{"formula": "HfO₂ with the monoclinic P21/c structure and dual cation substitution by Y (6.25%) and P (6.25%)", "case": "stress-free, one quasi-random Hf28Y2P2O64 cell", "xc": "DFT-PBEsol", "mean static permittivity (at fixed strain)": 17.9, "lowest principal static permittivity (at fixed strain)": 15.1, "middle principal static permittivity (at fixed strain)": 17.4, "highest principal static permittivity (at fixed strain)": 21.1}
{"formula": "ZrO₂:(Mg,W) in the polar Pca2₁ phase, on 6.25% and 6.25% of cation sites respectively", "case": "stress-free, one quasi-random Zr28Mg2W2O64 cell", "xc": "r²SCAN+rVV10", "mean static permittivity (at fixed strain)": 26.0, "static permittivity along the long axis a (at fixed strain)": 21.6, "static permittivity along b (at fixed strain)": 27.6, "static permittivity along the polar axis c (at fixed strain)": 28.8}
{"formula": "polar orthorhombic (Pca21) HfO2 with Na on 6.25% of the cation sites and compensating vacancies on 4.69% of the O sites", "case": "stress-free, one quasi-random Hf30Na2O61 cell", "xc": "DFT-PBEsol", "mean static permittivity (at fixed strain)": 25.0, "static permittivity along the long axis a (at fixed strain)": 20.8, "static permittivity along b (at fixed strain)": 24.5, "static permittivity along the polar axis c (at fixed strain)": 29.9}
{"formula": "Y,F-codoped t-Hf₀.₅Zr₀.₅O₂ (P42/nmc) with 3.12% Y on the cation sublattice and 1.56% F on the anion sublattice", "case": "stress-free, one quasi-random Zr16Hf15YO63F cell", "xc": "hybrid DFT (HSE06)", "remark": "the same calculation in r2SCAN+rVV10 missed its lab check; functionals disagree widely", "mean static permittivity (at fixed strain)": 71.7, "lowest principal static permittivity (at fixed strain)": 18.3, "middle principal static permittivity (at fixed strain)": 90.9, "highest principal static permittivity (at fixed strain)": 105.9}
{"formula": "anatase TiO₂ supercell of 16 formula units with 1 La and 1 P substituting for Ti", "case": "lowest arrangement found, stress-free, space group P1, the ideal anatase cell's axes a ≤ b, single domain at 0 K and fixed strain", "xc": "DFT-PBEsol", "remark": "the same calculation in r2SCAN+rVV10 missed its lab check; the cell is polar, so this may be a frozen ferroelectric's response", "mean static permittivity": 43.5, "static permittivity along a": 47.3, "static permittivity along b": 54.5, "static permittivity along c": 28.5}
{"formula": "ZrO₂ with the monoclinic P21/c structure and dual cation substitution by La (12.5%) and W (6.25%)", "case": "stress-free, one quasi-random Zr26La4W2O64 cell", "xc": "hybrid DFT (HSE06)", "remark": "the monoclinic phase is strongly distorted", "mean static permittivity (at fixed strain)": 26.8, "lowest principal static permittivity (at fixed strain)": 19.3, "middle principal static permittivity (at fixed strain)": 29.8, "highest principal static permittivity (at fixed strain)": 31.3}
{"formula": "HfO₂ with the monoclinic P21/c structure and dual cation substitution by Sc (12.5%) and W (6.25%)", "case": "stress-free, one quasi-random Hf26Sc4W2O64 cell", "xc": "DFT (r2SCAN)", "mean static permittivity (at fixed strain)": 18.9, "lowest principal static permittivity (at fixed strain)": 15.3, "middle principal static permittivity (at fixed strain)": 19.6, "highest principal static permittivity (at fixed strain)": 21.8}
{"formula": "Gd,F-codoped t-Hf₀.₅Zr₀.₅O₂ (P42/nmc) with 12.5% Gd on the cation sublattice and 6.25% F on the anion sublattice", "case": "stress-free, one quasi-random Hf14Zr14Gd4O60F4 cell", "xc": "r²SCAN+rVV10", "remark": "this method missed its lab check", "mean static permittivity (at fixed strain)": 38.1, "lowest principal static permittivity (at fixed strain)": 21.6, "middle principal static permittivity (at fixed strain)": 44.5, "highest principal static permittivity (at fixed strain)": 48.1}
{"formula": "BaTiO₃ perovskite (2 Er_Ti + 1 O vacancy per 8 f.u.)", "case": "lowest arrangement found, stress-free, space group P1, pseudocubic axes a ≤ b ≤ c, single domain at 0 K and fixed strain", "xc": "DFT (LDA)", "remark": "the same calculation in r2SCAN+rVV10 missed its lab check", "mean static permittivity": 29.7, "static permittivity along a": 29.9, "static permittivity along b": 29.7, "static permittivity along c": 29.6}
{"formula": "Hf₀.₅Zr₀.₅O₂:(Al,P) in the polar Pca2₁ phase, on 3.12% and 3.12% of cation sites respectively", "case": "stress-free, one quasi-random Hf15Zr15AlPO64 cell", "xc": "DFT (LDA)", "mean static permittivity (at fixed strain)": 23.2, "static permittivity along the long axis a (at fixed strain)": 19.1, "static permittivity along b (at fixed strain)": 25.0, "static permittivity along the polar axis c (at fixed strain)": 25.6}
{"formula": "monoclinic (P21/c) ZrO2 with Ga on 9.38% of the cation sites and V on 9.38% of the cation sites", "case": "stress-free, one quasi-random Zr26Ga3V3O64 cell", "xc": "DFT-PBEsol", "mean static permittivity (at fixed strain)": 23.2, "lowest principal static permittivity (at fixed strain)": 18.1, "middle principal static permittivity (at fixed strain)": 24.5, "highest principal static permittivity (at fixed strain)": 27.0}
{"formula": "periodic (110) heterostructure of alternating B1-phase MgO and ZnO layers", "case": "1 and 1 cation planes in turn, stress-free, space group P4/mmm, pseudocubic axes a ≤ b, single domain at 0 K and fixed strain", "xc": "r²SCAN+rVV10 with PBEsol's Born charges and ε∞", "remark": "not checked against measurements; r2SCAN+rVV10 misses the rise in permittivity seen in real (Be,Mg)O films", "mean static permittivity": 14.7, "static permittivity normal to the layers": 14.8, "static permittivity along a": 14.8, "static permittivity along b": 14.8, "static permittivity along c": 14.4}
{"formula": "tetragonal polymorph of Hf₀.₅Zr₀.₅O₂ (P42/nmc) with 3.12% of its cation sites taken by Mg and 6.25% by Ta", "case": "stress-free, one quasi-random Zr15Hf14Ta2MgO64 cell", "xc": "DFT-PBEsol", "remark": "the same calculation in r2SCAN+rVV10 missed its lab check; the tetragonal cell is distorted, and is tetragonal only on average; functionals disagree widely", "mean static permittivity (at fixed strain)": 40.0, "lowest principal static permittivity (at fixed strain)": 20.8, "middle principal static permittivity (at fixed strain)": 43.6, "highest principal static permittivity (at fixed strain)": 55.7}